Simulation summary

* SnBr2 (space group P63/m), (10-10) surface, 14.3 Å film: r2SCAN conduction band minimum below the vacuum level 3.55 eV
* CdZnSSe (space group Pmn21), (100) surface, 14.2 Å film: PBEsol+D3 conduction band minimum below the vacuum level 4.03 eV
* Bi2Se2Te (space group R3m, no. 160), sheet, 1L nanosheet: rVV10 (remark: doubtful) conduction band minimum below the vacuum level 4.73 eV
* LaOH (space group F-43m), (110) surface, 7.9 Å film: LDA conduction band minimum below the vacuum level 1.63 eV
* Sn2TeS6 (space group P-31m), sheet, 4 layers: TM conduction band minimum below the vacuum level 4.88 eV
* Ga2AlNAs2 (space group Cm, no. 8), (010) surface plane, slab thickness = 7.5 Å: PBEsol conduction band minimum below the vacuum level 3.89 eV
* Li3OsO4 (space group C2/m), (010) surface, 5.8 Å film: r2SCAN (remark: not the ground state) conduction band minimum below the vacuum level 4.17 eV
* AlP3 (space group R-3m, no. 166), (11-20) surface plane, slab thickness = 10.6 Å: HSE06 conduction band minimum below the vacuum level 4.96 eV
* BaMgSi (space group Pnma, no. 62), (010) surface plane, slab thickness = 9.5 Å: r2SCAN conduction band minimum below the vacuum level 2.47 eV
* ytterbium(II) bromide (space group Pnnm, no. 58), (010) surface plane, slab thickness = 10.1 Å: PBEsol (remark: 4f levels left out) conduction band minimum below the vacuum level 2.93 eV
* Rb2CdF4 (space group I4/mmm), (001) surface, 20.7 Å film: r2SCAN conduction band minimum below the vacuum level 1.41 eV
* SnP2O6F2 (space group P-3), sheet, 1 layer: LDA conduction band minimum below the vacuum level 4.14 eV
* MoVPt2Se8 (space group P2, no. 3), sheet, 2-layer stack: r2SCAN conduction band minimum below the vacuum level 4.80 eV
* BeZn2Te3, (100) film, approximately 8 Å thick, {110} in cubic notation, with selenium replacing the outermost tellurium: HISS conduction band minimum below the vacuum level 3.17 eV
* hexagonal YH3O3, (0001) surface plane, slab thickness = 3.5 Å: vdW-DF-cx conduction band minimum below the vacuum level 1.23 eV
* Al5P3As2 (space group C2, no. 5), (100) surface plane, slab thickness = 13.2 Å: PBEsol conduction band minimum below the vacuum level 4.77 eV